PBEsol predicts that Si: silicon with 3 Si and 1 H added, in charge state +1, structure bc4135 has an E_rel (start = 0) of 1.28 eV.